Crystal & Case & Method & Remark & Result \\
\hline
the reaction CH2CHCHC* + O* → CHCHCHC* + OH* on Ru(10-11) & - & rev-vdW-DF2 & a lower path, on which other bonds change too, may exist & C-H bond length in the transition state (breaking bond) 1.57 Å; transition-state H–O distance for the bond being formed 1.28 Å; imaginary frequency of the transition state (magnitude, rigid slab) 1597 1/cm; net adsorbate charge at the transition state from Bader analysis -1.56 e; zero-point vibrational energy correction to the forward reaction barrier -0.14 eV \\
the reaction cyclo[CCCH2CH2CCHCH2CH]* + O* → cyclo[CCCH2CHCCHCH2CH]* + OH* on Ir(111) & - & rev-vdW-DF2 & the barrier may be too low, as DFT didn't follow the whole path & C-H bond length in the transition state (breaking bond) 1.54 Å; transition-state H–O distance for the bond being formed 1.11 Å; imaginary frequency of the transition state (magnitude, rigid slab) 783 1/cm; net adsorbate charge at the transition state from Bader analysis -1.04 e; zero-point vibrational energy correction to the forward reaction barrier -0.18 eV \\
H loss from CH$_{3}$C(CH$_{2}$)(CH$_{3}$)N* to give CH$_{3}$C(CH)(CH$_{3}$)N* and H* on the Si-terminated (10$\bar{1}$1) facet of hexagonal-phase MoSi$_{2}$ & - & rev-vdW-DF2 & - & C-H bond length in the transition state (breaking bond) 1.74 Å; imaginary frequency of the transition state (magnitude, rigid slab) 834 1/cm; net adsorbate charge at the transition state from Bader analysis -2.18 e; zero-point vibrational energy correction to the forward reaction barrier -0.17 eV \\
the reaction CHNH2* → CNH2* + H* on Si-terminated Mo3Si(110) & - & rev-vdW-DF2 & - & C-H bond length in the transition state (breaking bond) 1.63 Å; imaginary frequency of the transition state (magnitude, rigid slab) 803 1/cm; net adsorbate charge at the transition state from Bader analysis -1.15 e; zero-point vibrational energy correction to the forward reaction barrier -0.16 eV \\
the reaction CH2C(O)CHCHCHCH* → CH2C(O)CHCCHCH* + H* on Rh(111) & - & rev-vdW-DF2 & - & C-H bond length in the transition state (breaking bond) 1.60 Å; imaginary frequency of the transition state (magnitude, rigid slab) 798 1/cm; net adsorbate charge at the transition state from Bader analysis -0.76 e; zero-point vibrational energy correction to the forward reaction barrier -0.15 eV \\
splitting of chemisorbed C$_{2}$H$_{4}$ into adsorbed CH$_{2}$CH and a hydrogen adatom on Si-terminated Mo$_{5}$Si$_{3}$(110) & - & rev-vdW-DF2 & - & C-H bond length in the transition state (breaking bond) 1.65 Å; imaginary frequency of the transition state (magnitude, rigid slab) 993 1/cm; net adsorbate charge at the transition state from Bader analysis -1.53 e; zero-point vibrational energy correction to the forward reaction barrier -0.15 eV \\
elementary step CH$_{3}$NHCCH$_{2}$* + * → CH$_{2}$CNHCH$_{2}$* + H* on Co(0001) & - & rev-vdW-DF2 & - & C-H bond length in the transition state (breaking bond) 1.50 Å; imaginary frequency of the transition state (magnitude, rigid slab) 938 1/cm; net adsorbate charge at the transition state from Bader analysis -0.58 e; zero-point vibrational energy correction to the forward reaction barrier -0.16 eV \\
splitting of surface-bound C$_{2}$H$_{2}$ into surface-bound CHC and H on the Ni/Si-terminated (111) face of NiSi already carrying 13.0 adsorbed silicon atoms per square nanometer & A = 1.16 nm² & rev-vdW-DF2 & - & C-H bond length in the transition state (breaking bond) 1.94 Å; imaginary frequency of the transition state (magnitude, rigid slab) 777 1/cm; net adsorbate charge at the transition state from Bader analysis -3.04 e; zero-point vibrational energy correction to the forward reaction barrier -0.18 eV \\
the reaction CH2NCH* → CH2NC* + H* on Mo/N-terminated β-Mo2N(001) & - & rev-vdW-DF2 & the program warned about an electronic state & C-H bond length in the transition state (breaking bond) 1.59 Å; imaginary frequency of the transition state (magnitude, rigid slab) 761 1/cm; net adsorbate charge at the transition state from Bader analysis -1.25 e; zero-point vibrational energy correction to the forward reaction barrier -0.12 eV \\
CH$_{3}$C(C)CH$_{3}$* + O* → CH$_{3}$C(C)CH$_{2}$* + OH* on W(110) & - & rev-vdW-DF2 & - & C-H bond length in the transition state (breaking bond) 1.54 Å; transition-state H–O distance for the bond being formed 1.14 Å; imaginary frequency of the transition state (magnitude, rigid slab) 1002 1/cm; net adsorbate charge at the transition state from Bader analysis -1.71 e; zero-point vibrational energy correction to the forward reaction barrier -0.12 eV \\
CCHCHCHCHCC* + O* → CCHCHCCHCC* + OH* on Mo(110) & - & rev-vdW-DF2 & - & C-H bond length in the transition state (breaking bond) 1.59 Å; transition-state H–O distance for the bond being formed 1.22 Å; imaginary frequency of the transition state (magnitude, rigid slab) 1426 1/cm; net adsorbate charge at the transition state from Bader analysis -3.48 e; zero-point vibrational energy correction to the forward reaction barrier -0.17 eV \\
reaction Ru(tmm)(CO)3* → Ru(CH2C(CH)CH2)(CO)3* + H* on Al-terminated RuAl(100) precovered with 1.9 tmm per nm² & 1.61 nm² cell, tmm: trimethylenemethane & rev-vdW-DF2 & - & C-H bond length in the transition state (breaking bond) 1.41 Å; imaginary frequency of the transition state (magnitude, rigid slab) 1041 1/cm; net adsorbate charge at the transition state from Bader analysis -2.31 e; zero-point vibrational energy correction to the forward reaction barrier -0.20 eV \\